Simulation summary

Mg₃Pt₅B (#26) was studied in r2SCAN, where its shear modulus equals 57 GPa and its Young's modulus equals 154 GPa.
LiPa₃O₈ (#221) was studied in r2SCAN, where its electronic permittivity by r2SCAN equals 5.37.
TaTe₂ (#139) was studied in r2SCAN, where its shear modulus equals 21 GPa and its Young's modulus equals 54 GPa.
CaIr2B2 (Fddd) was studied in r2SCAN+rVV10, where its density equals 10.18 g/cm³, its energy above competing phases equals -91 meV/atom, its cohesive energy equals 6.72 eV/atom and its states at Fermi level equals 0.14 per eV per atom.
Within r2SCAN+rVV10, NaInTe2 (I4/mcm) is found to have a net moment of 0.00 μB per atom.
KNa₃B₃C₂₁ (#8) was studied in r2SCAN, where its net moment equals 0.00 μB per atom.
LaAlN₂ (#33) was studied in r2SCAN, where its volume equals 15.0 Å³ per atom.
Within r2SCAN, Li₂MgZr₂N₄ (#166) is found to have an energy of formation of -1.44 eV per atom.